DFT results

* Ca$_2$HgO$_2$I$_2$ in C2/m, #12: DFT (r2SCAN) energy of formation -1.99 eV per atom
* In$_3$Cu$_2$Co$_2$Sb$_3$ in P3m1, #156: PET-OMat-S (machine-learned potential) energy of formation 0.01 eV per atom
* W$_2$MoSi$_5$C$_8$ in R3m, #160: PET-OMAD-S (machine-learned potential) energy of formation 0.15 eV per atom
* Co$_6$N in P-31m, #162, moments aligned ferromagnetically: vdW-DF-C09 (remark: doubtful: it includes the strain energy of another functional's geometry) energy of formation -0.04 eV per atom